Within r²SCAN+rVV10, InAuY<sub>2</sub> (Fm-3m) is found to have a net magnetic moment μ of 0.00 μ_B/atom.